Simulation summary

MgNi6Ge6 (P6/mmm), (10-11) surface, 7.6 Å film / HISS (remark: doubtful: it includes the strain energy of another functional's geometry) / γ_surf: 1.3 J/m2
Cd₃Se₂Te (Imm2), (100) face, thickness t = 13.2 Å / bond-order (force field) / γ_surf: 0.7 J/m2
Cs2Zn2STe2 (C2/m), (110) surface, 12.4 Å film / PET-OMat-S (machine-learned potential) / γ_surf: 0.1 J/m2
BaLa3 (R-3m), (11-20) surface, 11.2 Å film / MS-B86bl (remark: doubtful: it includes the strain energy of another functional's geometry) / γ_surf: 0.6 J/m2
Co₄PtNi₄ (I4/mmm), (110) face, thickness t = 10.6 Å / DFT (PBEsol) / γ_surf: 3.0 J/m2
MgLaYAg (P4mm), (110) face, thickness t = 7.9 Å / HSE06 hybrid DFT (remark: doubtful: it includes the strain energy of another functional's geometry) / γ_surf: 0.9 J/m2
ZrAuGa (P63mc), (11-20) surface, 4.4 Å film / PET-OMat-S (machine-learned potential) / γ_surf: 1.3 J/m2
AgCu (P2₁/m), (001) face, thickness t = 17.9 Å / DFT (PBEsol) / γ_surf: 1.3 J/m2
trigonal Te, (0001) face, thickness t = 7.9 Å / DFT (PBEsol) / γ_surf: 0.7 J/m2
Sc₂Pt₂Ga₃Al (Cm), (010) face, thickness t = 8.4 Å / optB88-vdW (remark: doubtful: it includes the strain energy of another functional's geometry) / γ_surf: 1.6 J/m2
Li₂HCl (R3̄m), (112̄0) face, thickness t = 8.3 Å / r2SCAN+D3(BJ) (remark: doubtful: it includes the strain energy of another functional's geometry) / γ_surf: 0.5 J/m2
Pb4O2SBr2 (C2/m), (010) surface, 8.1 Å film / DFT-LDA (remark: doubtful: it includes the strain energy of another functional's geometry) / γ_surf: 0.5 J/m2